Calculated properties

Within HSE06+D3, C2H7NS [Cc] (at 1.5 GPa) is found to have a theoretical smallest direct gap of 5.084 eV and a hole mass (harmonic mean over directions) of 1.214 m_e.

antifluorite SnK2Cl6 was studied in r2SCAN, where its theoretical smallest direct gap equals 2.903 eV.

scheelite-type HfGeO4 ((110) in-plane biaxial strain of +2.4%) was studied in r2SCAN+rVV10, where its theoretical smallest direct gap equals 4.722 eV.

Within PBEsol, Rb6OSe2 [No. 164] is found to have a theoretical smallest direct gap of 1.518 eV.